First-principles data

1. metallic rhodium (Rh) (Fm3̄m, no. 225), atomic carbon adsorbed on the (111) surface, unreconstructed vicinal (332) surface, close-packed B-type steps (triangular microfacet), terrace width 12.3 Å, one C atom per 8.0 Å of step length: DFT-PBEsol (remark: the same calculation in r2SCAN+rVV10 missed its lab check) step-edge binding energy E_b (most favourable terrace site to most favourable step site, positive for attraction to the step) 0.35 eV, change in step energy per unit length on moving C from the terrace to the step -43 meV/Å, log10 enrichment factor of the preferred step site over the preferred terrace site from dilute-limit Boltzmann statistics at 25 °C 5.9, log10 enrichment factor of the preferred step site over the preferred terrace site from dilute-limit Boltzmann statistics at 200 °C 3.7, log10 enrichment factor of the preferred step site over the preferred terrace site from dilute-limit Boltzmann statistics at 400 °C 2.6
2. Al (Fm-3m), adsorbed atomic N on the (111) surface, unreconstructed, with the B step (close-packed, with a triangular microfacet), on the vicinal (332) surface with terraces 13.1 Å wide, one N per 8.5 Å of step: RPBE on rescaled PBEsol geometries (remark: the same calculation in r2SCAN+rVV10 missed its lab check) step-edge binding energy E_b (most favourable terrace site to most favourable step site, positive for attraction to the step) 0.09 eV, change in step energy per unit length on moving N from the terrace to the step -10 meV/Å, log10 enrichment factor of the preferred step site over the preferred terrace site from dilute-limit Boltzmann statistics at 25 °C 1.5, log10 enrichment factor of the preferred step site over the preferred terrace site from dilute-limit Boltzmann statistics at 200 °C 0.9, log10 enrichment factor of the preferred step site over the preferred terrace site from dilute-limit Boltzmann statistics at 400 °C 0.7